La4InSb2 (I-42d, no. 122)
functional: r2SCAN+rVV10, for the best-conducting or the mean polarisation
remark: above a zero of ε1 at 1.41 eV that is too damped to count
lowest plasmon energy for the most conductive or the average polarisation: 12.75 eV

MgZn7O8 (P3m1)
functional: r2SCAN for the defects, against the other code's G0W0 band edges
p-type pinning energy E_pin(p) − E_VBM(G₀W₀): 0.64 eV
n-type pinning energy below the G0W0 conduction band minimum: -1.70 eV

Y2CuGe4 (Amm2)
functional: r2SCAN+rVV10
bulk elastic modulus: 92 GPa

Ba2MnTiO6 (Fm-3m, no. 225)
functional: r2SCAN+U
formation energy: -2.9 eV per atom